Compound; Space group; Theory; Result
Cu3Bi; Pm-3m, No. 221; DFT-r2SCAN; "electric field gradient (EFG) Vzz at copper nuclei -1.44 ×10²¹ V/m²; EFG asymmetry parameter η at the Cu site 0.00; unsigned quadrupole coupling constant (QCC) of Cu 7.64 MHz; highest zero-field quadrupole resonance frequency of the Cu nuclei 3.82 MHz; electric field gradient (EFG) Vzz at bismuth nuclei 0.00 ×10²¹ V/m²"
K3Mo2Cl9; P63/m, No. 176; r²SCAN+U+rVV10; mean local plus induced spin moment per Mo atom 3 μ_B